low-density a-InGaZnO4 model with ρ = 5.24 g·cm⁻³, In atom (neighbours O at 2.08, 2.12, 2.12, 2.16 and 2.28 Å; nearest metal In at 3.15 Å; 4.24 Å from the defect) at an O vacancy (charge +1; the missing O was bonded to 2 Ga and 1 Zn; nearest metals Ga at 1.8 Å, Ga at 1.8 Å, Zn at 2.2 Å, Ga at 3.2 Å and In at 3.4 Å) by r2SCAN (remark: not checked against measurements; a learned potential made the glass; this method's Ga and In couplings were 30 to 70% too small in two measured radicals; the isotropic part lacks core polarization; this form is never the stable one in HSE06) -> isotropic ¹¹⁵In hyperfine coupling 97.0 MHz, principal ¹¹⁵In hyperfine value (smallest in size) 93.0 MHz, principal ¹¹⁵In hyperfine value (middle in size) 94.0 MHz, principal ¹¹⁵In hyperfine value (largest in size) 105 MHz